Calculated properties

Compound & Space group & Functional & Result \\
\hline
Y3ZnGa2 & P-3m1, trigonal & r²SCAN & V/N 22.6 Å3/atom \\
MgInAlF6 & P312 & r²SCAN & compression modulus 44 GPa \\